{"compound": "RhPBr2", "space_group": "P3m1", "method": "r²SCAN+rVV10 shifted to the HSE06 gap", "n_∞": 2.78, "optical dielectric constant": 7.70, "589 nm refractive index": 3.08, "birefringence Δn at long wavelengths": 0.039, "Δn at 589 nm": 0.139, "optical absorption edge at 1 μm⁻¹ (direct transitions only) [eV]": 2.71}
{"compound": "Ca3CoO6", "space_group": "C2", "method": "HSE06", "theoretical E_g (direct) [eV]": 1.56}
{"compound": "Cl5PuSn", "space_group": "P21/m", "method": "r²SCAN+rVV10", "electric field gradient V_zz at Sn [×10²¹ V/m²]": 5.53, "asymmetry parameter of the electric field gradient at Sn": 0.91}
{"compound": "HoRbSSe", "space_group": "R3m", "method": "r²SCAN+rVV10", "E(VB) − E(VB−1) [eV]": 0.00}
{"compound": "Ba2Mg2Sb3", "space_group": "C2/m", "method": "r²SCAN+rVV10", "theoretical E_g (direct) [eV]": 0.54, "theoretical energy gap including spin-orbit interaction [eV]": 0.45}
{"compound": "K2LiInMo3O12", "space_group": "P21", "method": "r2SCAN", "electron effective mass at 24° from the normal to the bc plane [m₀]": 1.7, "electron effective mass along [010] [m₀]": 2.6, "m_e* at 4° from [10−1] [m₀]": 3.0}
{"compound": "C13H8AgF3N4O3S2", "space_group": "P-1", "method": "r²SCAN+rVV10", "G-modulus [GPa]": 9.0, "modulus of elasticity in tension [GPa]": 24.1, "Poisson coefficient": 0.33, "mass density [g/cc]": 2.20, "incompressibility K [GPa]": 15.5, "A_U": 23}
{"compound": "InPdRu2Sc4", "space_group": "R-3m", "method": "r2SCAN", "Sc 3d projected DOS at the Fermi level (states/eV per Sc atom)": 0.31, "Ru 4d projected DOS at the Fermi level (states/eV per Ru atom)": 0.26, "Pd 4d projected DOS at the Fermi level (states/eV per Pd atom)": 0.14, "In 5s projected DOS at the Fermi level (states/eV per In atom)": 0.034, "In 5p projected DOS at the Fermi level (states/eV per In atom)": 0.37}
{"compound": "AgCrF6Ni", "space_group": "P-31c", "method": "r²SCAN+U", "m* of holes parallel to the (001) plane [m₀]": 14, "hole effective mass along the c axis [m₀]": 6.3}
{"compound": "BrCNaO2", "space_group": "C2/m", "method": "r2SCAN", "V/N [Å3/atom]": 20.8}
{"compound": "BiSc5Si2", "space_group": "I4/mcm", "method": "r2SCAN", "theoretical band gap E_g [eV]": 0.00}
{"compound": "Ag5Mg4Sn", "space_group": "P4/mmm", "method": "r2SCAN", "width of the energy range where the principal components of Re ε differ in sign [eV]": 0.00, "average interband contribution to Im(ε) in the 800–2500 nm range": 50}
{"compound": "Au10GaZn6", "space_group": "P-31m", "method": "r2SCAN", "formation energy [eV/atom]": -0.16}
{"compound": "B4S7Sn", "space_group": "Pmn21", "method": "r2SCAN", "m_h* (∥ b) [m₀]": 0.52, "hole effective mass along the c axis [m₀]": 0.94, "hole effective mass along the a axis [m₀]": 0.98}
{"compound": "C16H12BrMnN2O3S", "space_group": "P-1", "method": "HSE06", "theoretical E_g (direct) [eV]": 2.36, "theoretical energy gap including spin-orbit interaction [eV]": 2.36}
{"compound": "cesium trichlorochromate(II)", "space_group": "C2/c", "method": "r²SCAN+U+rVV10", "Cs 5p orbital occupancy per atom": 6.0, "occupied Cs 5p band center relative to the valence band maximum [eV]": -8.15, "Cr 3d orbital occupancy per atom": 4.6, "occupied Cr 3d band center relative to the valence band maximum [eV]": -2.08, "Cl 3p orbital occupancy per atom": 5.6, "occupied Cl 3p band center relative to the valence band maximum [eV]": -3.73}